First-principles data

wurtzite AlN, defect pair of a substitutional Li impurity at the Al site and a substitutional Sc impurity at the Al site, charge -2, atom: Sc with 5 N at 1.96 to 2.85 Å, part of the defect / PBEsol ΔSCF on r²SCAN geometries (remark: such values missed their lab check, which had only other elements) / Sc 2p XPS chemical shift vs. Sc on the Al site (q = 0): -1.25 eV